Simulation summary

Formula & Space group & Method & Remark & Result \\
\hline
defect chalcopyrite zinc indium selenide & - & AFQMC on cohesion (with the RPA's size correction) & - & cohesive energy by AFQMC 3.176 eV per atom; share of the cohesive energy that comes from correlation 43 % \\
TmMn$_{4}$Si$_{2}$ & Cmmm & r2SCAN meta-GGA & - & shear modulus 81 GPa; Young's modulus 193 GPa \\
SbSe2 & C2/m & r²SCAN+rVV10 & - & bulk modulus 29 GPa \\
Pr$_{2}$Fe$_{2}$Si$_{2}$C & C2/m & r²SCAN+DMFT at 600 K with a fixed double counting & 4f levels left out; 4f moments left out & magnetic ions' share of the states at the poorer edge of the gap by DMFT, taken as 0 if there is no gap or a wide band sets it 0.00 %; mean lasting moment of the Fe atoms by DMFT 0.15 μB \\
Mn$_{2}$Al$_{3}$(1 1 0) & P4$_{1}$32 & r2SCAN meta-GGA & - & work function 4.25 eV \\
NaTi$_{4}$Te$_{8}$ & R$\bar{3}$m & r²SCAN+rVV10 & - & shear modulus 15 GPa; Young's modulus 38 GPa \\
Ba2GeS4 & Pnma & r2SCAN meta-GGA & - & electronic permittivity 4.93 \\
Ni$_{5}$O$_{4}$(AsO$_{4}$)$_{2}$ & P$\bar{1}$ & r2SCAN meta-GGA & - & density 5.24 g/cm³; energy above competing phases 29 meV/atom; cohesive energy 4.48 eV/atom; states at Fermi level 0.25 per eV per atom \\